Calculated properties

| Compound | System | Functional | Remark | Standard deviation of the initial-state Zr 3d core-level shift across atoms [eV] |
|---|---|---|---|---|
| orthorhombic Hf0.5Zr0.5O2 between TiN(111) electrodes | mean line of the regular Zr atoms 3 to 5.5 Å from the metal in the orthorhombic Hf0.5Zr0.5O2 in a stack | PBEsol on r2SCAN geometries | one small model of the interface | 0.06 |
| amorphous ZrO2 on amorphous Al2O3 | mean line of the regular Zr atoms inside the amorphous ZrO2 in a stack | PBEsol on HSE06 geometries | one small model of the interface | 0.17 |